YGeS [P4/nmm], (101) surface, 17.2 Å film; mBEEF (remark: doubtful: it includes the strain energy of another functional's geometry); surface energy σ: 0.73 J/m^2